Calculated properties

When tetragonal intermetallic Co4Ir3 (I4/mmm) is calculated with r2SCAN, the average Bader volume per Co atom is 10.2 Å³ and the average Bader volume per Ir atom is 15.7 Å³.
We ran r²SCAN+rVV10 on triclinic F7PbSb (P-1) and found that its average Bader volume per Pb atom is 21.0 Å³, its average Bader volume per Sb atom is 8.1 Å³ and its average Bader volume per F atom is 13.2 Å³.